Sb4TeSe3Cl4 (P3m1, no. 156) | DFT (LDA) | lowest zone-center optical phonon frequency (negative if imaginary): 59.29 cm-1
intermetallic FeCu3 (I4/mmm, no. 139) | SevenNet-l3i5 (machine-learned potential) | lowest zone-center optical phonon frequency (negative if imaginary): 155.2 cm-1
Cd3MnS3Se (P4/mmm, no. 123) | PET-OMat-S (machine-learned potential) (remark: not the ground state) | lowest zone-center optical phonon frequency (negative if imaginary): -81.01 cm-1
cadmium metastannate (R32, no. 155) | SevenNet-l3i5 (machine-learned potential) | lowest zone-center optical phonon frequency (negative if imaginary): 69.46 cm-1
tetragonal CHN (I4mm) | SevenNet-0+D3(BJ) (machine-learned potential) | lowest zone-center optical phonon frequency (negative if imaginary): 275.1 cm-1
C8H4Cl2N2 (C2/c, no. 15), at 8 GPa | r2SCAN+D3(BJ) | lowest zone-center optical phonon frequency (negative if imaginary): 70.81 cm-1
intermetallic YZn2Al (P6_3/mmc, no. 194) | PET-MAD-S 1.6 (machine-learned potential) | lowest zone-center optical phonon frequency (negative if imaginary): 95.43 cm-1
YAuO2 (P63/mmc), +3% uniaxial strain along [11-20], other dimensions held | DFT (PBEsol) | lowest zone-center optical phonon frequency (negative if imaginary): 28.16 cm-1 | mean electronic dielectric constant ε∞: 5.556 | long-wavelength refractive index n∞ averaged over polarisation directions: 2.357
Pd4AuIn (C2/m) | DFT (PBEsol) | lowest zone-center optical phonon frequency (negative if imaginary): 98.89 cm-1
ordered Hf0.5Ti0.5As0.5P0.5 (P6_3mc, no. 186) | hybrid DFT (HSE06) | lowest zone-center optical phonon frequency (negative if imaginary): 88.88 cm-1
ordered Zr3Co2Si1.5Ge1.5 (Amm2, no. 38) | SevenNet-0 (machine-learned potential) | lowest zone-center optical phonon frequency (negative if imaginary): 60.05 cm-1
intermetallic Cu7Pb (Fm-3m, no. 225) | DFT (PBEsol) | lowest zone-center optical phonon frequency (negative if imaginary): 58.52 cm-1
Cs2LiRhF6 (cesium lithium rhodium fluoride) (Fm-3m, no. 225) | DFT (LDA) | lowest zone-center optical phonon frequency (negative if imaginary): 80.76 cm-1
intermetallic CaAu2Al (P6_3/mmc, no. 194) | PET-OMAD-S (machine-learned potential) | lowest zone-center optical phonon frequency (negative if imaginary): 53.34 cm-1
GeSc2Te4 (I-4m2, no. 119) | PET-OMAD-S (machine-learned potential) | lowest zone-center optical phonon frequency (negative if imaginary): -28.91 cm-1
intermetallic CoPtCu2Al4 (P4mm, no. 99) | DFT (r2SCAN) (remark: doubtful: it relaxed to a cell whose proportions differ from the given one's by over 8%) | lowest zone-center optical phonon frequency (negative if imaginary): 81.23 cm-1
GaSeO (P1, no. 1) | DFT (r2SCAN) (remark: doubtful: the k-mesh, or the interpolation on it, may be too coarse) | lowest zone-center optical phonon frequency (negative if imaginary): 49.58 cm-1
MgZnSSe (R3m), -1% biaxial strain in the (10-10) plane | DFT (PBEsol) | lowest zone-center optical phonon frequency (negative if imaginary): 64.63 cm-1
Co3AgSn3 (Cm) | PET-OMat-S (machine-learned potential) | lowest zone-center optical phonon frequency (negative if imaginary): 71.86 cm-1
LaGeO2Br (I4mm, no. 107) | SevenNet-l3i5+D3(BJ) (machine-learned potential) | lowest zone-center optical phonon frequency (negative if imaginary): -240.9 cm-1
ordered CoPdGe0.5Si0.5 (P4mm, no. 99) | SevenNet-l3i5 (machine-learned potential) | lowest zone-center optical phonon frequency (negative if imaginary): -62.49 cm-1
delta-titanium hydride, +1% uniaxial strain along [110] | DFT (PBEsol) | lowest zone-center optical phonon frequency (negative if imaginary): 1128 cm-1
cesium metaarsenite (P3_121, no. 152) | DFT (LDA) | lowest zone-center optical phonon frequency (negative if imaginary): -68.61 cm-1
La3AuO6 (lanthanum gold oxide) (P2/m, no. 10) | DFT (PBEsol) | lowest zone-center optical phonon frequency (negative if imaginary): 57.70 cm-1
intermetallic CrMn3 (Pm-3m, no. 221) | DFT (PBEsol) | lowest zone-center optical phonon frequency (negative if imaginary): 182.8 cm-1
FeWS2Se2 (C2/m, no. 12) | rVV10 | lowest zone-center optical phonon frequency (negative if imaginary): -145.6 cm-1
ordered Hf0.5Zr0.5O2 (I4_1/a, no. 88), -1% biaxial strain in the (001) plane | DFT (PBEsol) | lowest zone-center optical phonon frequency (negative if imaginary): 90.89 cm-1 | mean electronic dielectric constant ε∞: 5.358 | long-wavelength refractive index n∞ averaged over polarisation directions: 2.315 | Δn (ne − no): -0.092
In2B2N3P (Imm2, no. 44) | PET-OMat-S (machine-learned potential) | lowest zone-center optical phonon frequency (negative if imaginary): -367.1 cm-1
SrCoAlO6 (strontium cobalt aluminum oxide) (P-31c, no. 163) | PET-OMat-S (machine-learned potential) | lowest zone-center optical phonon frequency (negative if imaginary): 74.52 cm-1
Ga3Al2N3P2 (Cm, no. 8) | PET-OMat-S (machine-learned potential) | lowest zone-center optical phonon frequency (negative if imaginary): 106.1 cm-1
Ti3Ga3Al2 (Pmmm) | PET-OMAD-S (machine-learned potential) | lowest zone-center optical phonon frequency (negative if imaginary): 108.7 cm-1
C2H6N4Se2 (P21/c) | HSE06+D3 | lowest zone-center optical phonon frequency (negative if imaginary): 48.92 cm-1